First-principles data

HfO2 in Pca21, Sc on Hf's site next to interstitial H by hybrid DFT (HSE06) (remark: the host may rearrange around Sc_Hf(+1)) -> complex binding energy (energy released on pairing) for Fermi level at the host's own trapped hole's level 0.06 eV
monoclinic ZrO₂ in P2₁/c, No. 14, (Mg_Zr–Hᵢ) defect complex by hybrid DFT (HSE06) -> complex binding energy (energy released on pairing) for E_F at midgap 0.95 eV, complex binding energy (energy released on pairing) for E_F at the CBM -0.18 eV, complex binding energy (energy released on pairing) for neutral pair from neutral constituents 3.96 eV
bixbyite In₂O₃, (Mg_In–W_In) defect complex by hybrid DFT (HSE06) (remark: the host may rearrange around Mg_In(+1)) -> complex binding energy (energy released on pairing) for Fermi level at the host's own trapped hole's level 0.38 eV
wurtzite AlN in P63mc, Li on Al's site next to O on N's site by PBE0 -> complex binding energy (energy released on pairing) for (Li_Al–O_N)⁺¹ from Li_Al⁰ + O_N⁺¹ 0.97 eV, complex binding energy (energy released on pairing) for (Li_Al–O_N)⁰ from Li_Al⁻¹ + O_N⁺¹ 1.54 eV, complex binding energy (energy released on pairing) for (Li_Al–O_N)⁻¹ from Li_Al⁻² + O_N⁺¹ 2.11 eV
GaN, (Ca_Ga–V_Ga) defect complex by hybrid DFT (HSE06) (remark: Ca_Ga–v_Ga(-4) may not be converged; Ca_Ga–v_Ga can rearrange into a lower defect) -> complex binding energy (energy released on pairing) for E_F at the CBM -0.92 eV
alpha-SnO in P4/nmm, No. 129, (F_O–V_Sn) defect complex by DFT (r2SCAN) -> complex binding energy (energy released on pairing) for (F_O–V_Sn)⁻¹ from F_O⁺¹ + V_Sn⁻² 0.87 eV
rutile GeO2 in P42/mnm, As on Ge's site next to Ga on Ge's site by hybrid DFT (HSE06) -> complex binding energy (energy released on pairing) for E_F at the VBM 0.24 eV, complex binding energy (energy released on pairing) for E_F at midgap 0.48 eV, complex binding energy (energy released on pairing) for E_F at the CBM 0.22 eV, complex binding energy (energy released on pairing) for neutral pair from neutral constituents 3.98 eV
Ge, (Sb_Ge–Sb_Ge) defect complex by hybrid DFT (HSE06) -> complex binding energy (energy released on pairing) for (Sb_Ge–Sb_Ge)⁺² from Sb_Ge⁺¹ + Sb_Ge⁺¹ -0.43 eV, complex binding energy (energy released on pairing) for (Sb_Ge–Sb_Ge)⁰ from Sb_Ge⁺¹ + Sb_Ge⁺¹ + 2 e⁻ -0.21 eV
4H-SiC, (Be_Si–O_C) defect complex by DFT (r2SCAN) -> complex binding energy (energy released on pairing) for (Be_Si–O_C)⁰ from Be_Si⁻² + O_C⁺² 3.46 eV
α-quartz SiO₂, (Fᵢ–Hᵢ) defect complex by hybrid DFT (HSE06) (remark: F_i(+1) can rearrange into a lower defect; F_i can rearrange into a lower defect) -> complex binding energy (energy released on pairing) for E_F at the VBM -0.50 eV
beta-Ga₂O₃ in C2/m, No. 12, (Ge_Ga–V_Ga) defect complex by PBE0 (remark: the host may rearrange around Ge_Ga–v_Ga(+1); v_Ga can rearrange into a lower defect) -> complex binding energy (energy released on pairing) for (Ge_Ga–V_Ga)⁺¹ from Ge_Ga⁺¹ + V_Ga⁰ 0.01 eV
monoclinic InGaZnO₄ in P2/m, No. 10, (Li_Zn–Li_Zn) defect complex, ordered mixed crystal by DFT (r2SCAN) -> complex binding energy (energy released on pairing) for (Li_Zn–Li_Zn)⁻¹ from Li_Zn⁻¹ + Li_Zn⁰ -0.12 eV, complex binding energy (energy released on pairing) for (Li_Zn–Li_Zn)⁻² from Li_Zn⁻¹ + Li_Zn⁻¹ -0.39 eV